Calculated properties

## interstitial O near the interface of orthorhombic Hf0.5Zr0.5O2(100) on amorphous SiO2, 5.6 Å into the orthorhombic Hf0.5Zr0.5O2 from interface 2, bonded to 2 Hf + 1 O at charge 0, bonded to 2 Hf + 1 Zr at charge -2
HSE06 results
remark: one site in one model
net spin moment (charge state 0): 0.00 μB
length of the O atom's shortest bond, to O (charge state 0): 1.420 Å
intrinsic atomic orbital (IAO) charge of the O atom (charge state 0): -0.39 e

## alpha-quartz GeO2 (P3121), F on O's site next to interstitial H, charge 0, C1 symmetry, local vibrational mode: the highest of 3, mainly a stretch of Ge-H
r2SCAN results
isotope shift of the harmonic wavenumber (D in place of the defect's H): -675.8 cm-1
harmonic H/D wavenumber ratio (D in place of the defect's H): 1.405

## the third transition state in the aqueous cleavage of the Si-O bond of Si(CH3)2-O in the ring Si(CH3)2O(SiH2O) (a cluster model of a low-k organosilicate) by H3PO4, 3 further explicit waters, etchant at 1 mol/L, associative path; at this point: Si-O breaks
ωB97M-V/SMD//B3LYP-D4 results
Si-O Wiberg bond order (bond to the leaving group): 0.36
intrinsic atomic orbital charge on the central Si: 1.66 e
intrinsic atomic orbital charge on the leaving O: -0.85 e

## surface of amorphous InGaZnO4, initially bare, with 6.0 HCl per nm² added, recoil ejection of H2O from the surface, single trajectory, recoil energy 2.936 eV, whole H2O group kicked along the outward surface normal, 1 O–Ga bond to the surface, group's O atom 1.87 Å below the topmost atom, 1.16 nm² cell, 0 K
r2SCAN molecular dynamics results
remark: may be off, as the trajectory didn't conserve energy well; a learned potential made the glass
rise of the H2O (at 10.3 fs): 0.55 Å
rise of the H2O (at 20.8 fs): 1.00 Å
rise of the H2O (at 35.8 fs): 1.50 Å
rise of the H2O (at 55.3 fs): 2.00 Å
rise of the H2O (at 80.8 fs): 2.51 Å
rise of the H2O (at 110.8 fs): 3.02 Å

## polar o-HfO2 with 6.25% of the cations replaced by Nd and 1.56% of the O sites left vacant as compensation, (001) layer biaxially strained by 0%, one Hf30Nd2O63 quasirandom cell, no configurational averaging
PBEsol results
remark: not checked against measurements
lattice constant a: 5.254 Å
lattice constant b: 5.041 Å
lattice constant c: 5.081 Å

## Ge(110) with one H on each top Ge atom, etch step (*Ge)(*GeH)GeBr2 + Br2(g) → (*Ge)GeBr3 + *GeHBr (Br2 breaking the Ge-Ge chain bond; once the site has reacted with 1 HBr), lateral cell area of 1.36 nm²
r2SCAN+rVV10 results
remark: other bonds change too
zero-point correction to the reaction energy (from the separated reactants to the product): -0.01 eV

## Pd_i in amorphous W36Si14N50, largest-void insertion with ionic relaxation, mean of the per-site values
RPBE on r2SCAN geometries results
remark: not checked against measurements; a learned potential made the glass; an estimate, as the glass settled further at some sites
solution energy (against bulk Pd): 0.72 eV

## hydroxylated α-Al2O3(0001), with 15.3 bridging OH per nm², reaction O-H* + (O)2Ta(NtBu)(NEt2)* → (O)3Ta(NtBu)* + HNEt2 (later ligand exchange; following O-H* + Ta(NtBu)(NEt2)3 → O-Ta(NtBu)(NEt2)2* + HNEt2 and then O-H* + O-Ta(NtBu)(NEt2)2* → (O)2Ta(NtBu)(NEt2)* + HNEt2; the grafted Ta is bonded to two O and one OH of the surface), periodic cell with a 1.37 nm² cross section
HSE06-D3(BJ)//r2SCAN+rVV10 results
remark: r2SCAN+rVV10 missed its lab check on barriers
activation barrier: 0.24 eV
reverse barrier (from the adsorbed products): 0.69 eV
overall barrier (largest rise from any state to a later one, desorption included): 0.99 eV

## WBr5* dissociation into WBr4* and Br* on the Si-terminated (112) surface of tetragonal WSi2 with 6.4 preadsorbed Cl atoms per nm², surface cell area 1.24 nm²
r2SCAN+rVV10//rev-vdW-DF2 results
remark: the same calculation in rev-vdW-DF2 missed its lab check on clean surfaces' barriers; the surface itself rearranges; the layer rearranges into a higher form than its reference, and a lower one may exist; the layer has a lower arrangement that the search missed; may include a further rebuilding of the surface
activation barrier from the adsorbed reactant: 0.18 eV

## gaseous AuMe2(PMe3), name: dimethyl(trimethylphosphine)gold
G0W0@ωB97X-D3(BJ)//ωB97X-D3(BJ) results
remark: not checked against measurements
binding energy of occupied level 13 (counted from the highest, with levels of like energy grouped): 12.8 eV
binding energy of occupied level 14 (counted from the highest, with levels of like energy grouped): 13.1 eV
binding energy of occupied level 15 (counted from the highest, with levels of like energy grouped): 13.4 eV
binding energy of occupied level 16 (counted from the highest, with levels of like energy grouped): 13.6 eV
binding energy of occupied level 17 (counted from the highest, with levels of like energy grouped): 14.3 eV
binding energy of occupied level 18 (counted from the highest, with levels of like energy grouped): 14.8 eV

## amorphous multicomponent oxide with In, Ga and Zn cations in a mole ratio of 5:1:6, Zn atom (with a share of the trapped electrons; neighbours O at 1.87, 2.04 and 2.10 Å; nearest metal In at 2.52 Å; 3.88 Å from the defect) at interstitial H (charge -1; as a hydroxyl; nearest metals Zn at 2.3 Å, Zn at 2.6 Å, In at 2.7 Å, In at 2.9 Å and In at 2.9 Å)
HSE06 ΔSCF on r2SCAN geometries results
remark: not checked against measurements; a learned potential made the glass; it may ionize in a larger cell; metals trap two of the electrons, and in HSE06 such forms are almost never as stable as charge +1; includes a lasting rearrangement of the glass; without the cell's charged background, about 0.2 eV higher per unit of positive charge
core-level Zn 2p binding-energy shift (relative to its element's mean in the defect-free film): -0.10 eV

## Si vacancy with added H near the interface of nitrided SiO2 on 4H-SiC(11-20), site 2.2 Å into 4H-SiC from slab interface 1
r2SCAN results
remark: one site in one model; the defect moves or rebonds away from this site; the passivant doesn't stay bonded at the defect; its rebonding leaves an atom further out short of a bond; its depth differs with its charge; not checked against measurements
binding energy (positive if bound) relative to a free H atom (Fermi level at the VBM of 4H-SiC): 2.77 eV

## zinc-blende CdTe (F-43m), Ir on Cd's site
DD-RSH-CAM results
zero phonon line (hole capture at charge -1): 1.68 eV
relaxation energy (hole capture at charge -1): 0.30 eV
mean phonon energy (hole capture at charge -1): 12 meV
lower bound on the Huang Rhys factor (hole capture at charge -1): 25.5
classical barrier to nonradiative capture (hole capture at charge -1): 1.62 eV
emission peak if radiative (hole capture at charge -1): 1.39 eV

## SiH(CH3)3* dissociation into SiH(CH3)2* and CH3* on F-precovered Ir(111) (11.6 F/nm²), simulation cell of 1.03 nm² in the surface plane
RPBE//rev-vdW-DF2 results
remark: any barrier to entering the layer is left out; only an estimate, as no saddle converged
energy of the transition state relative to the gas-phase reactant: 0.43 eV

## hexagonal La2O3(0001) hydroxylated to 10.0 OH groups per nm², band of the bend of OH bonded to Hf and two La (the highest in wavenumber of 3 such; one mode per cell) at the reacting site before the step O-H* + O-HfCl3* → (O)2HfCl2* + HCl (earlier: HfCl4 binds at O-H and loses Cl as HCl), lateral cell size 1.2 nm²
PBEsol results
remark: such values missed their lab check in r2SCAN+rVV10; one of several forms of this termination
harmonic wavenumber: 820 cm-1

## R-stacked bilayer MoS2 sliding from the AbA BcB to the AbA CaC configuration, biaxial strain ε = +2%, site order: bottom to top, uppercase = anion
rev-vdW-DF2 results
remark: not checked against measurements; this method probably binds layers somewhat too strongly
interlayer binding energy: 22.25 meV/Å²
sliding barrier: 17.55 meV per unit cell
sliding barrier per area: 1.947 meV/Å²